Simulation summary

At the r²SCAN level, Hf3TaSb4 (R3) shows an elastic Debye temperature θ$_{D}$ of 276.1 K.